First-principles data

cubic Fe₂VSi (Fm3̄m, #225); r2SCAN meta-GGA; volumetric mass density 7.11 g/cc; decomposition energy (negative if stable) -21 meV/atom; cohesive energy 5.03 eV/atom; Fermi-level density of states 0.36 per eV per atom
orthorhombic KLi₂CuF₅ (Amm2, #38); r2SCAN meta-GGA; net spin moment 0.00 μB per atom